Computed values

Within r²SCAN, Pb$_{7}$BeSn$_{24}$Te$_{32}$ (space group R3m, rhombohedral) is found to have a magnetic moment of 0.00 μB/atom. Within HSE, cobalt titanium trioxide (CoTiO$_{3}$) (space group R$\bar{3}$, rhombohedral) is found to have a magnetic moment of 0.00 μB/atom. Sc$_{2}$CH$_{2}$ (space group P$\bar{3}$m1, trigonal) was studied in r²SCAN, where its magnetic moment equals 0.00 μB/atom. Within r²SCAN, Au$_{2}$C$_{3}$S$_{3}$ (space group C2/m, monoclinic) is found to have a magnetic moment of 0.00 μB/atom. Within r²SCAN, AgInCr$_{4}$S$_{8}$ thiospinel is found to have a magnetic moment of 0.86 μB/atom. Ho4Sb3 (space group I-43d) was studied in r²SCAN (remark: 4f moments left out), where its magnetic moment equals 0.00 μB/atom. Sr$_{2}$BiFeSe$_{5}$ (space group Pnma, orthorhombic) was studied in r2SCAN+rVV10, where its magnetic moment equals 0.00 μB/atom. CdAu$_{4}$Ge$_{2}$S$_{7}$ (space group Cc, monoclinic) was studied in r²SCAN, where its magnetic moment equals 0.00 μB/atom.